crystal  symmetry  system  functional  result
WSSe  P-3m1  sheet, 4 layers  r2SCAN+D3(BJ)  ionization energy 4.67 eV
orthorhombic-II ZrO₂  -  (001) facet, 6.5 Å thin film  PBEsol  ionization energy 6.68 eV
VS₂  P-3m1, no. 164  two-dimensional crystal, N = 2 layers  LDA  density of states within about 0.2 eV of the Fermi level 0.642 states/eV per atom
Ta₆GeSi  Pm-3, no. 200  As_Si center, on 1 of 4 sublattice sites  r2SCAN  density of states within about 0.4 eV of the Fermi level 0.846 states/eV per atom